DFT results

Crystal & Space group & System & Theory & Remark & Result \\
\hline
VO2 & Fm-3m & - & MACE-MPA-0 (machine-learned potential) & - & softest optical mode frequency at q = 0 (negative if unstable) 184.4 cm⁻¹ \\
CN4Si2 & P21/m & - & DFT (PBE) & doubtful & me* 0.70 mₑ \\
LaLuO3 & P3m1 & in the LaScO3 lattice & r2SCAN meta-GGA & - & compression modulus 173 GPa \\
Sr2TiBiO6 & P4/mmm & - & MACE-MPA-0 (machine-learned potential) & - & second-order elastic constant C44 53.01 GPa; Hill-averaged Poisson ratio 0.260; longitudinal wave velocity of the polycrystalline aggregate 6.038 km/s; polycrystalline shear wave velocity 3.438 km/s; θD from the mean sound velocity 467.1 K \\
PrY & R-3m & - & PET-OMat-S (machine-learned potential) & not the ground state & compression modulus 34 GPa \\
Al2LuO6Y & P-3m1 & - & MACE-MPA-0+D3(BJ) (machine-learned potential) & - & Hill-averaged shear modulus GH 86.02 GPa; Hill Young's modulus EH 222.2 GPa; second-order elastic constant C11 246.0 GPa; second-order elastic constant C12 121.2 GPa; second-order elastic constant C13 148.4 GPa; second-order elastic constant C33 285.8 GPa \\
Ni3Pb2Zn3 & Pmm2 & - & vdW-DF-cx & - & atomic volume 16.2 Å^3/atom \\
L12 AgPt3 & Pm-3m & - & DFT (PBEsol) & without LO-TO splitting & top zone-centre optical mode 205 cm⁻¹ \\